Simulation summary

[DFT (PBE)] Pb3S2Se (I4/mmm), (110) surface, 9.1 Å film: CBM depth below vacuum = 3.6 eV